{"formula": "Co adatom on bare MgO(100)", "case": "no reaction with the surface", "xc": "r2SCAN+rVV10", "remark": "this method missed its lab check", "energy released on adsorbing a free atom from vacuum (positive if exothermic) [eV]": 1.60}
{"formula": "single Co adatom on bare Ti-terminated TiN(111)", "case": "no reaction with the surface", "xc": "RPBE", "remark": "the same calculation in r2SCAN+rVV10 missed its lab check; the slab's magnetism may be an artefact", "energy released on adsorbing a free atom from vacuum (positive if exothermic) [eV]": 3.96}
{"formula": "individual Au atom on the (111) surface of Rh", "case": "no reaction with the surface", "xc": "r2SCAN+rVV10", "remark": "this method missed its lab check; the slab's magnetism may be an artefact", "energy released on adsorbing a free atom from vacuum (positive if exothermic) [eV]": 3.47}
{"formula": "Ir monomer on monolayer MoTe2", "case": "no reaction with the surface", "xc": "rev-vdW-DF2", "remark": "the same calculation in r2SCAN+rVV10 missed its lab check", "energy released on adsorbing a free atom from vacuum (positive if exothermic) [eV]": 3.66}
{"formula": "adsorbed Mo monomer on fully H-capped Si(111) (one H per topmost Si)", "case": "reactive adsorption included", "xc": "rev-vdW-DF2", "remark": "the same calculation in r2SCAN+rVV10 missed its lab check; it reacts with the surface, and a lower structure may well be missing", "energy released on adsorbing a free atom from vacuum (positive if exothermic) [eV]": 3.25}
{"formula": "Zn/α-Al2O3(0001) (single adatom, clean surface)", "case": "no reaction with the surface", "xc": "DFT (PBEsol)", "remark": "the same calculation in r2SCAN+rVV10 missed its lab check", "energy released on adsorbing a free atom from vacuum (positive if exothermic) [eV]": 0.29}
{"formula": "individual Pt atom on the (111) surface of Ir", "case": "no reaction with the surface", "xc": "r2SCAN+rVV10", "remark": "this method missed its lab check", "energy released on adsorbing a free atom from vacuum (positive if exothermic) [eV]": 5.17}
{"formula": "single Pt adatom on bare W-terminated WC(0001)", "case": "no reaction with the surface", "xc": "RPBE", "remark": "the same calculation in r2SCAN+rVV10 missed its lab check", "energy released on adsorbing a free atom from vacuum (positive if exothermic) [eV]": 5.69}
{"formula": "a single Ir adatom on Cu(100)", "case": "unreacted with the surface", "xc": "r2SCAN+rVV10", "remark": "this method missed its lab check", "energy released on adsorbing a free atom from vacuum (positive if exothermic) [eV]": 5.02}
{"formula": "one adsorbed tungsten atom on a dimerized Ge(100)-(2×1) surface whose dimer atoms each carry a single hydrogen atom", "case": "reactive adsorption included", "xc": "r2SCAN+rVV10", "remark": "this method missed its lab check; it reacts with the surface, and a lower structure may well be missing", "energy released on adsorbing a free atom from vacuum (positive if exothermic) [eV]": 4.29}
{"formula": "single tungsten atom supported on bare m-HfO2(-111)", "case": "no reaction with the surface", "xc": "rev-vdW-DF2", "remark": "the same calculation in r2SCAN+rVV10 missed its lab check; rests on an intact structure that is metastable against reacting with the surface", "energy released on adsorbing a free atom from vacuum (positive if exothermic) [eV]": 2.63}
{"formula": "isolated Co adatom on clean β-Si3N4(0001)", "case": "no reaction with the surface", "xc": "DFT (PBEsol)", "remark": "the same calculation in r2SCAN+rVV10 missed its lab check; the surface is metastable, as it has a lower form", "energy released on adsorbing a free atom from vacuum (positive if exothermic) [eV]": 5.12}